compound & case & functional & remark & result \\
\hline
amorphous indium zinc oxide with an atomic In:Zn ratio of 1:5 & Zn atom (with a share of the trapped electrons; neighbours O at 1.92, 2.01 and 2.01 Å; nearest metal In at 2.52 Å; 1.91 Å from the defect) at an O vacancy with one H 3.5 Å away (charge -1; as H on metal; the missing O was bonded to 1 In and 3 Zn; the metals nearest to the vacant site are In at 1.6 Å, Zn at 1.9 Å, Zn at 2.6 Å, Zn at 2.6 Å and Zn at 3.0 Å) & r2SCAN meta-GGA & not checked against measurements; a learned potential made the glass; metals trap two of the electrons, and in HSE06 such forms are almost never as stable as charge +1; includes a lasting rearrangement of the glass; without the cell's charged background, about 0.2 eV higher per unit of positive charge; with the core hole its sign may differ & initial-state ΔBE(Zn 1s) vs. the Zn mean in the defect-free film 0.94 eV; initial-state contribution to the Zn 1s binding energy shift, referenced to the same atom with no defect present 0.76 eV \\
A-type La2O3 & Si–N defect pair (Si_La–N_O), charge +2, at a 4-fold site of O, C1 symmetry, local vibrational mode: the 2nd highest of 5, shared by the defect's N and Si & r2SCAN meta-GGA & - & angle between the c axis and the displacement of the defect N atom 49 degrees \\